First-principles data

Task: estimate the r2SCAN result for Hf6Zn5Al in Immm.
Answer: Hf 5d contribution to N(EF) in states per eV per Hf atom 0.65, Zn 3d contribution to N(EF) in states per eV per Zn atom 0.013 and Al 3p contribution to N(EF) in states per eV per Al atom 0.17

Q: What does HSE06 give for KFe4(PO4)3 in P21/c?
A: The magnitude of the largest Fe magnetic moment within atomic spheres is 3.44 μB.

Q: What does r2SCAN give for monoclinic Gd₄N₂S₃ in C2/m?
A: The magnetization M is 0.00 μB per atom.

Q: What does r2SCAN give for tetragonal Ag₂AlBS₄ in I-4?
A: The C11 is 113 GPa, the C12 is 69.1 GPa, the C13 is 71.0 GPa, the C33 is 98.3 GPa, the C44 is 22.6 GPa and the C66 is 37.5 GPa.

Q: What does r2SCAN+rVV10 give for monoclinic Li₂ThCl₈ in C2/m?
A: The number of 6d electrons per thorium atom in filled states is 2.0, the number of 5f electrons per thorium atom in filled states is 0.6, the centroid of the occupied Th 5f PDOS (E_VBM = 0) is -0.87 eV, the number of 3p electrons per chlorine atom in filled states is 5.3 and the centroid of the occupied Cl 3p PDOS (E_VBM = 0) is -1.36 eV.

Q: What does r2SCAN give for orthorhombic Zn₂Ga₅Sn in Immm?
A: The principal component of the electric field gradient at the zinc site is -2.08 ×10²¹ V/m², the EFG asymmetry parameter η at the Zn site is 0.90, the Zn NQCC (absolute value) is 6.14 MHz, the position of the highest-frequency peak in the zinc NQR spectrum is 1.65 MHz, the principal component of the electric field gradient at the tin site is 2.18 ×10²¹ V/m² and the EFG asymmetry parameter η at the Sn site is 0.64.

Task: estimate the r2SCAN result for trigonal Sc₃PtZn₂ in P-3m1.
Answer: enthalpy of formation -0.74 eV per atom

Task: estimate the r2SCAN result for hexagonal SrCaGa₂Sn₂ in P6₃/mmc.
Answer: principal component of the electric field gradient at the tin site -9.79 ×10²¹ V/m² and EFG asymmetry parameter η at the Sn site 0.00

Task: estimate the r2SCAN+rVV10 shifted to the HSE06 gap result for trigonal NaCaScCl₆ in P-31c.
Answer: optical absorption edge at 1 μm⁻¹ (direct transitions only) 5.59 eV, theoretical absorption onset relative to the band gap 0.11 eV, optical absorption edge at 10 μm⁻¹ (direct transitions only) 5.63 eV, direct absorption coefficient at 589 nm 0.00 per μm and ideal solar cell efficiency for a 0.5 μm thick absorber with direct absorption only 0.0 %

Q: What does r2SCAN give for Ta3Rh2Ir in P4/mmm?
A: The ε2 at 0.5 eV excluding the intraband (Drude) term is 38, the ε2 at 0.75 eV excluding the intraband (Drude) term is 22, the ε2 at 1 eV excluding the intraband (Drude) term is 15, the ε2 at 1.25 eV excluding the intraband (Drude) term is 13, the ε2 at 1.5 eV excluding the intraband (Drude) term is 12 and the ε2 at 2 eV excluding the intraband (Drude) term is 22.

Q: What does r2SCAN give for monoclinic Ag₂Au₆Sn in C2/m?
A: The number of 4d electrons per silver atom in filled states is 9.9, the centre of gravity of the occupied Ag 4d states with respect to the Fermi energy is -4.55 eV, the number of 5d electrons per gold atom in filled states is 9.8, the centre of gravity of the occupied Au 5d states with respect to the Fermi energy is -4.45 eV, the number of 5s electrons per tin atom in filled states is 1.7 and the centre of gravity of the occupied Sn 5s states with respect to the Fermi energy is -7.46 eV.

Q: What does r2SCAN give for tetragonal Sr₂AuAl₇ in P4mm?
A: The (ρλ)_max (worst transport axis) is 66.0 ×10⁻¹⁶ Ω m².

Q: What does r2SCAN+rVV10 give for trigonal KNpSnBr₆ in P-31c?
A: The magnetization M is 0.44 μB per atom.

Q: What does r2SCAN give for Na2CdPt2O6 in C2/m?
A: The theoretical spin-orbit-corrected direct band-gap energy is 2.07 eV.

Task: estimate the r2SCAN result for cubic Pt₇Sb in Fm-3m.
Answer: bulk modulus 239 GPa

Task: estimate the r2SCAN result for MgInSn in P2/m.
Answer: N(EF) 0.43 per eV per atom

Task: estimate the r2SCAN result for cubic Pa(BH₄)₃ in Fm-3c.
Answer: Pa magnetic moment 1.41 μB

Q: What does r2SCAN give for tetragonal CaFeSi in P4/nmm?
A: The ε2 at 3 eV excluding the intraband (Drude) term is 10 and the ε2 at 5 eV excluding the intraband (Drude) term is 6.2.

Q: What does r2SCAN+U+rVV10 give for triclinic BiFe₂Si₂O₉ in P1?
A: The μ_0M_s is 0.067 T.

Q: What does r2SCAN give for rhombohedral Li₂BaIn₂Sn₂ in R-3m?
A: The lightness (L*) is 77, the CIELAB a* (+ red, − green) is 4, the CIE b* is -2 and the chroma (C*ab) is 4.

Q: What does r2SCAN give for Cu2CoSe4 in C2/m?
A: The Re(ε) at 633 nm is -8.0 and the imaginary part of the dielectric function at 633 nm is 20.

Q: What does r2SCAN give for Ca5Pd2Bi in I4/mcm?
A: The bulk modulus is 38 GPa.

Q: What does r2SCAN give for orthorhombic LaIrAl₄ in Cmcm?
A: The G-modulus is 58.5 GPa, the elastic modulus (E) is 144 GPa, the Poisson's ratio is 0.23, the D_calc is 6.23 g/cm³, the K is 89.3 GPa and the universal elastic anisotropy index is 0.22.

Task: estimate the r2SCAN result for orthorhombic Sc₆Pd₅Cu in Immm.
Answer: dNN(Sc–Cu) 2.83 angstrom and dNN(Sc–Pd) 2.83 angstrom

Q: What does r2SCAN shifted to the HSE06 gap give for rhombohedral AlCr₃VS₈ in R3m?
A: The static refractive index n(0) is 2.92, the electronic part of the relative permittivity (εel) is 8.55, the refractive index at 589 nm is 3.22, the long-wavelength Δn is 0.097, the birefringence at a wavelength of 589 nm is 0.223 and the optical absorption edge at 1 μm⁻¹ (direct transitions only) is 1.47 eV.

Task: estimate the r2SCAN result for AgZn2F5 in Cmcm.
Answer: number of 4d electrons per silver atom in filled states 10, centroid of the occupied Ag 4d PDOS (E_VBM = 0) -1.02 eV, number of 3d electrons per zinc atom in filled states 10, centroid of the occupied Zn 3d PDOS (E_VBM = 0) -4.62 eV, number of 2p electrons per fluorine atom in filled states 5.8 and centroid of the occupied F 2p PDOS (E_VBM = 0) -4.39 eV

Task: estimate the r2SCAN result for tetragonal Ni₂RhInB in P4/mmm.
Answer: enthalpy of formation -0.29 eV per atom

Q: What does r2SCAN+U give for monoclinic ZnMn₃O₆ in P2₁/c?
A: The maximum spin moment within an atomic sphere is 3.35 μB and the altermagnetic stabilisation energy, min E_other − min EAM is -13 meV per magnetic atom.

Task: estimate the r2SCAN+U result for orthorhombic NaCo₂CrF₈ in Cmmm.
Answer: electron effective mass along [010] 1.3 m_0 and effective electron mass in the a direction 3.6 m_0

Q: What does HSE06 give for rhombohedral Rb₃Tl₃PbCl₈ in R-3m?
A: The theoretical bandgap is 4.48 eV.

Task: estimate the r2SCAN+U result for monoclinic La₂MgVO₆ in P2₁/c.
Answer: dNN(V–O) 1.87 angstrom, dNN(Mg–O) 2.05 angstrom and dNN(La–O) 2.43 angstrom

Q: What does r2SCAN give for monoclinic SrYb₂(PO₄)₂·2H₂O in C2/m?
A: The reflectance at 450 nm is 7 %, the reflectance at 550 nm is 6 %, the reflectance at 633 nm is 9 % and the reflectance at 650 nm is 9 %.